Simulation summary

CsLa3SnTe3 in R3m, #160 | r²SCAN | G-modulus 18 GPa | Young's modulus 46 GPa